First-principles data

The band of the symmetric N-C stretch of CH3 bonded to N (mixed with the rock of CH3 bonded to N; Si-N stretch of N bonded to two C and Si; the higher in wavenumber of 2 such; one mode per cell) at the reacting site after the step O-H* + SiMe2(NMe2)2 → O-SiMe(NMe2)2* + CH4 on α-cristobalite SiO₂(101) surface with 4.9 single silanol groups per nm² (1.6 nm² cell) was studied in GGA-PBEsol (remark: not checked against measurements; the product may have lower forms), where its infrared intensity (per cell, field normal to the surface) equals 53 km/mol.